Calculated properties

TaRbF3 (Pm-3m, No. 221) by r2SCAN meta-GGA => a-axis length 4.309 Å, ρ 6.713 g/cm3, average nearest-neighbor distance 2.333 Å, shortest center-to-vertex distance in the F coordination polyhedron 2.154 Å, longest F–X distance (X = first-shell neighbor) 2.154 Å
IrRuTiMg (F-43m, No. 216), (111) in-plane biaxial strain of +1% by r2SCAN meta-GGA => a-axis length 6.173 Å, ρ 10.32 g/cm3, average nearest-neighbor distance 2.637 Å, shortest center-to-vertex distance in the Ti coordination polyhedron 2.630 Å, longest Ti–X distance (X = first-shell neighbor) 2.687 Å, ε⊥ (normal to the (111) plane) -0.845 %
Ga3InN2As2 (P3m1, No. 156) by r2SCAN meta-GGA => a-axis length 3.648 Å, c-axis lattice parameter 12.32 Å, ρ 5.868 g/cm3, average nearest-neighbor distance 2.160 Å
Cr4NiGaS8 (F-43m) by r2SCAN meta-GGA => a-axis length 9.915 Å, ρ 4.041 g/cm3, average nearest-neighbor distance 2.305 Å